DFT results

## FeO7ScZn4 in P3m1, #156
r²SCAN+U results
theoretical band gap: 2.09 eV

## orthorhombic lanthanum yttrium oxide
HSE06 hybrid DFT results
volume: 15.2 Å³ per atom

## Li2BaAs2 in I4/mmm
r2SCAN meta-GGA results
density: 4.53 g/cm³
energy above competing phases: -29 meV/atom
cohesive energy: 3.22 eV/atom

## BGeLiO3 in P-3, #147
HSE06 hybrid DFT results
formation energy: -2.04 eV per atom